Calculated properties

Tl2PbHgF6 (space group R3, No. 146); r2SCAN+rVV10; formation energy: -2.0 eV per atom
PtAsP (space group P213); r2SCAN; formation energy: -0.7 eV per atom
Cs4K3NiO2(O2)3 (space group P-1, No. 2); r2SCAN+U; formation energy: -1.2 eV per atom
La2PtGe6 (space group Amm2, No. 38); r2SCAN; formation energy: -0.6 eV per atom